Q: What does Boltzmann transport with scattering in proportion to the density of states (r2SCAN's bands fitted to HSE06's, with spin-orbit coupling) give for SrZrN2 (R-3m) (temperature: 300, bands: hse06, doping: 19)?
A: The Seebeck coefficient α at 300 K for 10¹⁹ cm⁻³ electron doping with relaxation time τ ∝ 1/DOS is -221 μV/K and the p-type Seebeck coefficient S (10¹⁹ cm⁻³, 300 K, DOS-proportional scattering) is 180 μV/K.

Q: What does Boltzmann transport with scattering in proportion to the density of states (r2SCAN's bands fitted to HSE06's, with spin-orbit coupling) give for Bi2MgTe4 (R-3m) (temperature: 300, bands: hse06, doping: 19)?
A: The Seebeck coefficient α at 300 K for 10¹⁹ cm⁻³ electron doping with relaxation time τ ∝ 1/DOS is -22 μV/K and the p-type Seebeck coefficient S (10¹⁹ cm⁻³, 300 K, DOS-proportional scattering) is 29 μV/K.